Calculated properties

Be interstitial at the As-core 30° Shockley partial dislocation in gallium arsenide (F-43m, No. 216) (Burgers vector 1/6⟨112⟩, line along ⟨110⟩, glide plane (111), core structure: glide set, with its core atoms paired along the line, one defect per 16.0 Å of line) was studied in DFT-r2SCAN, where its nearest-neighbor distance of Be in bulk, q = +2 equals 2.41 angstrom and its Löwdin charge of Be in the bulk, charge state +2 equals 1.48 e.